DFT results

Q: What does r2SCAN give for the (110) facet of WTbSrKO$_6$ [No. 216]?
A: The surface energy is 1.24 J m-2.

Task: estimate the optB86b-vdW result for Na2PdSe2 [Cmc21].
Answer: volume 22.4 Å^3/atom

Q: What does r²SCAN+rVV10 give for SmOI [No. 129] (remark: 4f moments left out)?
A: The magnetization M is 0.00 μB/atom.

Task: estimate the HSEsol result for BeCd$_4$Se$_5$ [No. 82].
Answer: computed min. direct gap 1.90 eV, computed energy gap including spin-orbit interaction 1.76 eV, mass per unit volume 5.63 g cm⁻³ and formation energy ΔE$_{cp}$ relative to the most competing phases 19 meV atom⁻¹

Q: What does HSE06 give for CdSiN$_2$ [No. 33]?
A: The computed min. direct gap is 3.39 eV and the computed energy gap including spin-orbit interaction is 2.85 eV.

As measured, BaGa2GeSe6 (trigonal, R3) has a band gap of 2.22 eV.
Q: What does G0W0 from r²SCAN give for BaGa2GeSe6 [P1]?
A: The quasi-particle gap from single-shot GW is 3.20 eV.

Task: estimate the r²SCAN+rVV10 result for HgCd2 [I4/mmm].
Answer: elongation of the Wulff shape 1.51, particle flatness (Wulff model) 1, Wulff area fraction of the main facet family 50 %, Wulff-shape surface energy Σγ_hkl A$_{hkl}$/ΣA_hkl 0.64 J m-2, formation energy of a 5 nm nanoparticle 0.108 eV atom⁻¹ and sphericity of the equilibrium crystal shape 0.90

Task: estimate the r²SCAN+U result for a V$_\text{O}^{0}$ center in SnMnCaO$_4$ [No. 26].
Answer: total magnetic moment difference (cell with one vacancy minus perfect cell) 0.00 Bohr magnetons